Calculated properties

amorphous multicomponent oxide with In, Ga and Zn cations in a mole ratio of 3:1:1, O atom (bonded to 2 In and 1 Zn; 3.02 Å from the defect) at an O vacancy with one H 3.9 Å away (charge -1; as H on metal; the missing O was bonded to 2 In and 1 Zn; the metals nearest to the vacant site are Ga at 1.1 Å, Zn at 1.8 Å, Zn at 2.0 Å, In at 3.3 Å and Zn at 3.4 Å) | r²SCAN (remark: such values missed their lab check; a learned potential made the glass; it may ionize in a larger cell; metals trap two of the electrons, and in HSE06 such forms are almost never as stable as charge +1; the sign means little, as η is near 1) | ¹⁷O NMR quadrupolar coupling parameter C_Q -4.74 MHz | electric field gradient asymmetry parameter 0.99
amorphous multicomponent oxide with In, Ga and Zn cations in a mole ratio of 10:1:1, O atom (bonded to 2 In and 1 Ga; 2.70 Å from the defect) at interstitial H (charge -1; as a hydroxyl; nearest metals In at 2.5 Å, In at 2.6 Å, In at 2.7 Å, In at 2.7 Å and In at 3.0 Å) | HSE06 on r2SCAN geometries (remark: such values missed their lab check; a learned potential made the glass; it may ionize in a larger cell; metals trap two of the electrons, and in HSE06 such forms are almost never as stable as charge +1; includes a lasting rearrangement of the glass) | ¹⁷O NMR quadrupolar coupling parameter C_Q -3.46 MHz
amorphous multicomponent oxide with In, Ga and Zn cations in a mole ratio of 1:3:6, O atom (bonded to 1 Ga and 2 Zn; 3.26 Å from the defect) at an O vacancy (charge 0; the missing O was bonded to 4 Zn; nearest metals Zn at 1.6 Å, Zn at 1.8 Å, Zn at 1.8 Å, Zn at 2.9 Å and Zn at 3.1 Å) | r²SCAN (remark: such values missed their lab check; a learned potential made the glass) | ¹⁷O NMR quadrupolar coupling parameter C_Q 2.83 MHz | electric field gradient asymmetry parameter 0.48
amorphous ternary oxide containing gallium and zinc in a mole ratio of 2 to 1, O atom (bonded to 3 Ga and 1 Zn; 3.00 Å from the defect) at interstitial H (charge -1; as a hydroxyl; nearest metals Zn at 2.3 Å, Ga at 2.4 Å, Ga at 2.5 Å, Ga at 2.7 Å and Ga at 2.8 Å) | r²SCAN (remark: such values missed their lab check; a learned potential made the glass; metals trap two of the electrons; includes a lasting rearrangement of the glass) | ¹⁷O NMR quadrupolar coupling parameter C_Q 3.39 MHz | electric field gradient asymmetry parameter 0.72